Calculated properties

Within r2SCAN+rVV10 shifted to the HSE06 gap, Ca₄AsCl₅ in #12 is found to have a refractive index n for 589 nm light polarised at 31° to the c axis of 1.97, a refractive index at 589 nm in a direction 13° from the a axis of 1.99 and a n (E ∥ b, λ = 589 nm) of 2.08.